When Ba4PtTe (barium platinum telluride) [R-3m, rhombohedral] (ion: Te, by: vacancy, directions: 1) is calculated with r²SCAN+rVV10 (on a learned potential's structures, which DFT didn't relax again where its forces were small, with any size correction from that potential's own relaxations), the migration barrier for Te by vacancies along the easiest path is 1.08 eV.